{"compound": "YNi4Zn8", "space_group": "C2/m", "system": "Co substituting for Ni, 1 in 8", "method": "DFT (PBEsol)", "electronic DOS in a window of about ±0.4 eV centered on the Fermi energy [states/eV per atom]": 0.560}
{"compound": "K3OBr", "space_group": "P4/mbm", "system": "(101) facet, 10.6 Å film", "method": "HISS", "computed E_gap [eV]": 1.89}
{"compound": "Zr2TiNi9", "space_group": "P4/mmm", "system": "neutral Zr-on-Ni antisite (site 3 of 4), 48-atom cell, from the pure elements", "method": "PET-OMat-S (machine-learned potential)", "ΔEf [eV]": 2.29}
{"compound": "Al5P2Sb3", "space_group": "R3m", "system": "(11-20) facet, 8.3 Å film", "method": "HSE03", "EA [eV]": 4.09}